First-principles data

Within r2SCAN+rVV10, Tl2Sn3Se6 (space group C2/m) is found to have an average net Bader charge per Tl atom of 0.54 e, an average net Bader charge per Sn atom of 1.19 e and an average net Bader charge per Se atom of -0.78 e. Sr3NiIrO6 (space group R-3c) was studied in r2SCAN+U, where its average net Bader charge per Sr atom equals 1.59 e, its average net Bader charge per Ni atom equals 1.22 e, its average net Bader charge per Ir atom equals 1.61 e and its average net Bader charge per O atom equals -1.27 e. Y4IrZn3 (space group P4/mmm) was studied in r²SCAN, where its average net Bader charge per Y atom equals 1.54 e, its average net Bader charge per Ir atom equals -2.06 e and its average net Bader charge per Zn atom equals -1.37 e. ordered Sn0.125Ge0.875Te (space group R3m) was studied in r2SCAN+rVV10, where its average net Bader charge per Sn atom equals 0.66 e, its average net Bader charge per Ge atom equals 0.40 e and its average net Bader charge per Te atom equals -0.43 e. Within r²SCAN, Sc6Pd5Zn (space group Cmmm) is found to have an average net Bader charge per Sc atom of 1.58 e, an average net Bader charge per Pd atom of -1.68 e and an average net Bader charge per Zn atom of -1.06 e. AlTiVO6 (space group P4_2nm) was studied in r²SCAN, where its average net Bader charge per Al atom equals 2.60 e, its average net Bader charge per Ti atom equals 2.37 e, its average net Bader charge per V atom equals 2.41 e and its average net Bader charge per O atom equals -1.23 e. In2BiTe (space group Cmcm) was studied in r2SCAN+rVV10, where its average net Bader charge per In atom equals 0.54 e, its average net Bader charge per Bi atom equals -0.37 e and its average net Bader charge per Te atom equals -0.71 e. Within r2SCAN+rVV10, KSn2Se4 (space group Cm) is found to have an average net Bader charge per K atom of 0.84 e, an average net Bader charge per Sn atom of 1.17 e and an average net Bader charge per Se atom of -0.79 e. SrSbTeO6 (space group P-31c) was studied in r²SCAN, where its average net Bader charge per Sr atom equals 1.71 e, its average net Bader charge per Sb atom equals 3.02 e, its average net Bader charge per Te atom equals 2.79 e and its average net Bader charge per O atom equals -1.25 e. Within r2SCAN+U, Fe4O2(O3)(AsO4)3(O2)2 (space group Cmm2) is found to have an average net Bader charge per Fe atom of 1.94 e, an average net Bader charge per As atom of 2.90 e and an average net Bader charge per O atom of -0.78 e. CaFe6Ga6 (space group Immm) was studied in r²SCAN, where its average net Bader charge per Ca atom equals 1.30 e, its average net Bader charge per Fe atom equals -0.07 e and its average net Bader charge per Ga atom equals -0.15 e. Zr2AgZn16 (space group R3m) was studied in r²SCAN, where its average net Bader charge per Zr atom equals 1.46 e, its average net Bader charge per Ag atom equals -0.48 e and its average net Bader charge per Zn atom equals -0.15 e. Within r2SCAN+rVV10, Ag2GaSe3 (space group Cc) is found to have an average net Bader charge per Ag atom of 0.36 e, an average net Bader charge per Ga atom of 1.06 e and an average net Bader charge per Se atom of -0.59 e. Hf4ZnC2Bi (space group P-6m2) was studied in r²SCAN, where its average net Bader charge per Hf atom equals 1.64 e, its average net Bader charge per Zn atom equals -1.07 e, its average net Bader charge per C atom equals -2.29 e and its average net Bader charge per Bi atom equals -0.89 e. Within r2SCAN+rVV10, RbKNa2I4 (space group P2/m) is found to have an average net Bader charge per Rb atom of 0.81 e, an average net Bader charge per K atom of 0.83 e, an average net Bader charge per Na atom of 0.87 e and an average net Bader charge per I atom of -0.84 e. Sr4GeN4 (space group P21/c) was studied in r²SCAN, where its average net Bader charge per Sr atom equals 1.42 e, its average net Bader charge per Ge atom equals 1.74 e and its average net Bader charge per N atom equals -1.86 e.